Calculated properties

Au1 Ga1 Sn1 (No. 198) by r²SCAN+rVV10 → width of the photon-energy interval showing hyperbolic behaviour 0.00 eV, C* 2, CIE L* 89, red–green coordinate a* 1, b* -2, minimum plasma energy over polarizations 6.56 eV
K3TbF6 (R3) by DFT (r2SCAN) (remark: 4f moments left out) → magnetic moment per atom 0.00 Bohr magnetons per atom
Cs3 O6 Te2 Tl1 (No. 8) by hybrid DFT (HSE06) → calculated bandgap energy 3.33 eV
K2AgSbBr6 (Fm-3m) by r²SCAN+rVV10 → ρ 3.88 g/cm^3, E$_{hull}$ (compound itself excluded from the hull) 57 meV per atom, crystal binding energy relative to isolated atoms 2.78 eV atom⁻¹
NaSnS2 (I-42m) by DFT (r2SCAN) → enthalpy of formation -0.79 eV atom⁻¹
Pd1 Po1 (No. 194) by DFT (r2SCAN) → integrated solar absorptance A$_{sol}$ of an optically flat surface 26 %, quasi-static Q$_{LSPR}$ (−ε$_1$/ε$_2$) at 633 nm 1.00, optical reflectivity at a wavelength of 633 nm 73 %, daylight transmittance at a film thickness of 10 nm 31 %
Ga6 O9 Pt1 Si2 (No. 225), gap: G0W0 by G₀W₀@r²SCAN → calculated smallest direct gap from G₀W₀, neglecting the electron–hole interaction 3.49 eV
Se1 Zr2 (No. 58) by DFT (r2SCAN) → mean interband contribution to Im ε between 800 and 2500 nm 35.4, volume-normalized absorption cross-section of a small spherical particle in water, averaged over λ = 700–1350 nm 4.9 μm² per μm³, volume-normalized absorption cross-section of a small spherical particle in water, averaged over λ = 400–700 nm 14.7 μm² per μm³
Mo2 S2 Sb1 (No. 11) by DFT (r2SCAN) → integrated solar absorptance A$_{sol}$ of an optically flat surface 59 %, daylight transmittance at a film thickness of 200 nm 0.0 %
Ge2 I2 Te1 (No. 164) by r²SCAN+rVV10 → DOS effective mass of electrons m$_{de}$ 3.23 m₀, effective electron mass m$_n$* in the direction of lowest mass 0.52 m₀, maximum directional electron effective mass 4.94 m₀, energy of the next band above the CBM at the same k-point, relative to the CBM 0.06 eV, valence-band DOS effective mass 0.41 m₀, m$_h$* along the lightest direction 0.30 m₀
Os4 Ta1 (No. 87) by DFT (r2SCAN) → magnetic moment per atom 0.00 Bohr magnetons per atom
Be4 La1 Rh6 (No. 187) by DFT (r2SCAN) → magnetic moment per atom 0.00 Bohr magnetons per atom
Ga2 Sn4 Sr1 (No. 38) by hybrid DFT (HSE06) → ρ 5.55 g/cm^3, E$_{hull}$ (compound itself excluded from the hull) 47 meV per atom
ordered Sn$_{0.5}$Ge$_{0.5}$PSe$_3$ (No. 1) by r²SCAN+rVV10, an upper bound → ferroelectric double-well depth 6.5 meV per atom, polarization switching barrier 24.8 meV per atom
N8 Pb2 Si5 (No. 31) by DFT (r2SCAN) → magnetic moment per atom 0.00 Bohr magnetons per atom
LuZnPO (R-3m) by derived from G₀W₀@r²SCAN → calculated abs(E$_g$(G0W0) − 2.3 eV) 0.42 eV
Al16 Ru7 Sc6 (No. 225) by DFT (r2SCAN) → color coordinate difference a* − b* -9
AgBiF4 (P4/mmm) by DFT (r2SCAN) → magnetic moment per atom 0.00 Bohr magnetons per atom
WMoO6 (P1) by r²SCAN+rVV10 → calculated E$_g$^dir 2.20 eV
cubic perovskite cesium zinc trifluoride by DFT (r2SCAN) → ρ 5.65 g/cm^3, E$_{hull}$ (compound itself excluded from the hull) 42 meV per atom, crystal binding energy relative to isolated atoms 3.71 eV atom⁻¹
La2Cu2Cd (P4/mbm), interstitial H by DFT (r2SCAN) → binding energy of a single interstitial H atom 0.64 eV, volume change on inserting one H atom 3.0 Å^3, change in total cell magnetisation on addition of one hydrogen atom 0.00 μ_B
Al2 Mo2 Si4 Tc1 (No. 139) by DFT-PBEsol → volume per atom 13.6 Å³/atom
Cd2 Ge1 Se4 (No. 82) by r²SCAN+rVV10 → E$_{hull}$ (compound itself excluded from the hull) -4 meV per atom
B1 S3 Tb1 (No. 33) by DFT (r2SCAN) → static dielectric constant 13.2